Q: What does PBEsol on r2SCAN+rVV10 geometries give for GeO2 (anatase) (fully optimized at 0 GPa, space group I41/amd, anatase prototype axes, a ≤ b) (remark: not checked against measurements)?
A: The site-averaged aa component of the Ge Born effective charge tensor is 4.23 e, the avg. Ge Born effective charge (BEC, bb component) is 4.23 e, the average dynamical effective charge of germanium in the c direction is 3.95 e, the site-averaged aa component of the O Born effective charge tensor is -2.12 e, the avg. O Born effective charge (BEC, bb component) is -2.12 e and the average dynamical effective charge of oxygen in the c direction is -1.98 e.